{"compound": "V_O near the orthorhombic Hf0.5Zr0.5O2(100)/amorphous SiO2 interface", "system": "5.7 Å into orthorhombic Hf0.5Zr0.5O2 from interface 2, site bonded to 2 Hf + 1 Zr", "method": "TASK", "remark": "one site in one model; a metastable level in HSE06; a nearby site is lower; a lower state of another sort isn't counted; the same calculation in HSE06 missed its lab check", "CTL (+1/0) relative to the o-Hf0.5Zr0.5O2 VBM [eV]": 3.63}